Computed values

With r2SCAN meta-GGA, we obtain for Sr$_{2}$MgIr$_{4}$Ga$_{3}$ intermetallic (space group #115) a wavelength at the reflectance minimum of 420 nm and a reflectivity at the bottom of the spectral dip of 50 %.